Simulation summary

Formula, Space group, Case, Theory, Remark, E_f [eV]
GeLa3Pt3, P-1, "neutral La-site vacancy (VLa) (15-fold site), 28-atom supercell, referenced to the pure elements", SevenNet-0 (machine-learned potential), -, 2.9
La4MgZn, P4/mmm, "neutral Zn-site vacancy (VZn), 24-atom supercell, referenced to the pure elements", DFT (r2SCAN), -, 1.2
Cu2PdY3, P4/mmm, "neutral Y-site vacancy (VY) (next to 4 Cu and 4 Pd), 24-atom supercell, referenced to the pure elements", DFT (r2SCAN), doubtful, 2.2
CdCu2Yb5, I4/mcm, "neutral Cd-on-Yb antisite (CdYb) (14-fold site), 32-atom supercell, referenced to the pure elements", DFT (r2SCAN), doubtful, -0.1
Na3BS3, C2/c, "neutral B vacancy, 28-atom cell, from the pure elements", DFT (r2SCAN), -, 3.0
AuCa2Ge4Ir3, P-4m2, "neutral Au-on-Ge antisite (AuGe) (site 2 of 3), 30-atom supercell, referenced to the pure elements", r²SCAN+SOC, doubtful: it includes the strain energy of another functional's geometry, 1.3
Y4InS2, P21/m, "neutral S interstitial, 28-atom cell, from the pure elements", DFT (r2SCAN), -, -2.2
Ge3RhY3, P-1, "neutral Ge-site vacancy (VGe) (next to 1 Ge, 1 Rh and 7 Y), 28-atom supercell, referenced to the pure elements", hybrid DFT (HSE06), doubtful: it includes the strain energy of another functional's geometry, 3.2